Computed values

tetragonal MgIr2Al3 (P4/mmm) was studied in DFT (r2SCAN), where its density equals 8.772 g/cm³, its mean distance to the nearest neighbour equals 2.641 Å, its lattice constant a equals 2.906 Å, its lattice constant c equals 10.98 Å and its mean distance from the Ir site to its 8 nearest neighbours equals 2.591 Å.